Computed values

crystal	symmetry	functional	net spin moment [μ_B/atom]
Ca4HfTiO8	Pnnm	HSE06	0.00